First-principles data

According to LDA (VWN), hexagonal Ge1 Pd6 Si2 in #174 (remark: doubtful: it includes the strain energy of another functional's geometry) has an excess enthalpy over a mechanical mixture of P-62m Pd2Si and P-62m Pd2Ge of -13.37 meV/atom.